First-principles data

Formula & Symmetry & Functional & Result \\
\hline
trigonal C$_6$H$_{15}$SSb & P31c & r2SCAN+rVV10 shifted to the HSE06 gap & refractive index at long wavelengths 1.74; electronic permittivity 3.03; refractive index at 589 nm 1.77; birefringence at long wavelengths 0.066; birefringence at 589 nm 0.074; Abbe number 33 \\
monoclinic CaV$_2$O$_6$ & C2/m & r2SCAN shifted to the HSE06 gap & refractive index at long wavelengths 1.99; electronic permittivity 3.96; refractive index at 589 nm 2.05; birefringence at long wavelengths 0.123; birefringence at 589 nm 0.120; Abbe number 23 \\
monoclinic Tl$_2$Ni(CN)$_4$ & P2$_1$/c & r2SCAN shifted to the HSE06 gap & refractive index at long wavelengths 1.99; electronic permittivity 3.96; refractive index at 589 nm 2.08; birefringence at long wavelengths 0.074; birefringence at 589 nm 0.095; Abbe number 14 \\
monoclinic LiErIn$_2$Cl$_6$ & P2$_1$/c & r2SCAN+rVV10 shifted to the HSE06 gap & refractive index at long wavelengths 1.98; electronic permittivity 3.93; refractive index at 589 nm 2.05; birefringence at long wavelengths 0.011; birefringence at 589 nm 0.012; Abbe number 20 \\
monoclinic Ca$_5$MnP$_4$ & Cm & r2SCAN shifted to the HSE06 gap & refractive index at long wavelengths 2.70; electronic permittivity 7.29; refractive index at 589 nm 3.17; birefringence at long wavelengths 0.035; birefringence at 589 nm 0.127; onset of direct absorption at 1 per μm 2.16 eV \\
rhombohedral TlPuS$_2$ & R$\bar{3}$m & r2SCAN+rVV10 shifted to the HSE06 gap & refractive index at long wavelengths 2.54; electronic permittivity 6.43; refractive index at 589 nm 2.72; birefringence at long wavelengths 0.154; birefringence at 589 nm 0.282; onset of direct absorption at 1 per μm 2.63 eV \\
cubic Cs$_2$NaAmBr$_6$ & Fm$\bar{3}$m & r2SCAN+rVV10 shifted to the HSE06 gap & refractive index at long wavelengths 1.72; electronic permittivity 2.95; refractive index at 589 nm 1.76; onset of direct absorption at 1 per μm 2.66 eV; theoretical onset above band gap 0.12 eV; onset of direct absorption at 10 per μm 6.20 eV \\
monoclinic RbLiErCl$_5$ & C2/c & r2SCAN+rVV10 shifted to the HSE06 gap & refractive index at long wavelengths 1.64; electronic permittivity 2.70; refractive index at 589 nm 1.66; birefringence at long wavelengths 0.017; birefringence at 589 nm 0.018; Abbe number 44 \\